Task: estimate the DFT (PBEsol) result for Fe2MnNiB4 (Pm, #6) (superlattice period 1 + 1).
Answer: volume 7.9 Å^3/atom

Task: estimate the GW (G₀W₀@PBE) result for Sn2TeS3 (C2).
Answer: calculated energy gap 2.48 eV

Task: estimate the DFT (PBEsol) result for a sheet of WTe2 (bilayer, 180° twist, Te above a hollow site).
Answer: electron affinity 3.60 eV

Q: What does GFN1-xTB (tight binding) give for TiMoS4 (P-6m2, #187) (remark: doubtful: it relaxed to a cell whose proportions differ from the given one's by over 8%)?
A: The calculated energy gap is 0.13 eV.

Task: estimate the AM05 result for VTaC2 (R-3m).
Answer: DOS within ~0.4 eV of E_F 0.434 states/eV per atom

Task: estimate the revPBE+D3(BJ)+SOC result for a sheet of Cd2AsI (double layer, interlayer rotation 180°, I at the As top site) (remark: doubtful).
Answer: electron affinity 3.81 eV

Task: estimate the DFT (PBEsol) result for KAgTa2O6 (P4/mmm) (1 + 1 superlattice).
Answer: formation energy -2.39 eV/atom

Q: What does PBE+D3(BJ) give for a sheet of InS (2L, θ = 180°, S atop S)?
A: The lattice parameter along the a axis is 3.857 Å, the average nearest-neighbor distance ⟨d_NN⟩ is 2.529 Å, the thickness excluding van der Waals radii is 13.98 Å and the spacing d between monolayer centers in the bilayer is 8.794 Å.

Task: estimate the DFT-LDA result for a sheet of C (remark: doubtful).
Answer: work function φ 4.48 eV

Task: estimate the DFT (PBEsol) result for Fe2SbTe (P-6m2).
Answer: DOS within ~0.4 eV of E_F 0.877 states/eV per atom, spin polarization near the Fermi level -25.40 % and highest spin moment of any atom 1.222 μB

Task: estimate the DFT (PBEsol) result for BAlSb2 (P3m1, #156).
Answer: lattice parameter along the a axis 3.969 Å, c 6.798 Å, crystallographic density D_x 5.037 g/cc, average nearest-neighbor distance ⟨d_NN⟩ 2.382 Å and mean separation ⟨d⟩ between antimony and its 4 closest neighbors 2.478 Å

Q: What does DFT (PBE) give for rock-salt HfN (Fm-3m, #225)?
A: The DOS within ~0.4 eV of E_F is 0.299 states/eV per atom.